Calculated properties

formula; symmetry; method; result; measured
RbIn4; #139; r2SCAN; volume per atom 31.1 Å3/atom; -
MnNbO4; #109; r²SCAN+rVV10; "crystal density 5.31 g/cm3; cohesion energy 6.20 eV/atom"; MnNbO4 (rutile, P42/mnm): density 5.02 g/cm³ (293 K, pycnometry)
NbSn2; #70; r²SCAN+rVV10; net magnetic moment μ 0.00 μ_B/atom; -
CaNi2P4; #139; r2SCAN; "crystal density 4.09 g/cm3; energy above the convex hull of competing phases 40 meV per atom; cohesion energy 4.25 eV/atom; DOS(EF) 0.25 per eV per atom"; -